{"formula": "rhombohedral RhLiTe2", "sg": "R-3m", "xc": "DFT-PBEsol", "lowest Γ-point phonon frequency excluding acoustic modes (imaginary reported as negative) [cm-1]": 124.2}
{"formula": "rhombohedral Zn3HgSTe3", "sg": "R3m", "xc": "DFT-PBEsol", "lowest Γ-point phonon frequency excluding acoustic modes (imaginary reported as negative) [cm-1]": 20.92}
{"formula": "cubic PbCoFe2", "sg": "F-43m", "xc": "PET-OMat-S (machine-learned potential)", "lowest Γ-point phonon frequency excluding acoustic modes (imaginary reported as negative) [cm-1]": 145.3}
{"formula": "monoclinic NbCuO3", "sg": "C2/m", "case": "+2% biaxial strain in the (001) plane", "xc": "DFT-HSE06", "lowest Γ-point phonon frequency excluding acoustic modes (imaginary reported as negative) [cm-1]": 36.31}
{"formula": "trigonal Al3Ga2InP6", "sg": "P3m1", "xc": "DFT-PBEsol", "lowest Γ-point phonon frequency excluding acoustic modes (imaginary reported as negative) [cm-1]": 41.99}
{"formula": "monoclinic FeCo2", "sg": "C2/c", "case": "+2.4% uniaxial strain along [010], other dimensions held", "xc": "DFT-PBEsol", "lowest Γ-point phonon frequency excluding acoustic modes (imaginary reported as negative) [cm-1]": 76.45}
{"formula": "rhombohedral TaS2H", "sg": "R3m", "xc": "MACE-MPA-0+D3(BJ) (machine-learned potential)", "lowest Γ-point phonon frequency excluding acoustic modes (imaginary reported as negative) [cm-1]": 239.6}
{"formula": "Ba2CaPbSe4", "sg": "P2/m", "xc": "PET-OMat-S (machine-learned potential)", "lowest Γ-point phonon frequency excluding acoustic modes (imaginary reported as negative) [cm-1]": 42.19}
{"formula": "tetragonal In2ScYN4", "sg": "P4/mmm", "case": "+1.2% biaxial strain in the (001) plane", "xc": "DFT-r2SCAN", "remark": "doubtful", "lowest Γ-point phonon frequency excluding acoustic modes (imaginary reported as negative) [cm-1]": -116.5}
{"formula": "monoclinic K3Na2Br5", "sg": "C2/m", "xc": "MACE-MPA-0 (machine-learned potential)", "lowest Γ-point phonon frequency excluding acoustic modes (imaginary reported as negative) [cm-1]": 36.42}
{"formula": "orthorhombic Cu5Pd3", "sg": "Cmmm", "xc": "DFT-r2SCAN", "lowest Γ-point phonon frequency excluding acoustic modes (imaginary reported as negative) [cm-1]": 72.74}
{"formula": "monoclinic Nb2TiZrN2", "sg": "Pm", "xc": "DFT-PBEsol", "lowest Γ-point phonon frequency excluding acoustic modes (imaginary reported as negative) [cm-1]": 148.8, "electron-phonon coupling parameter": 0.296, "electronic MFP λe (T = 300 K) [nm]": 6.269}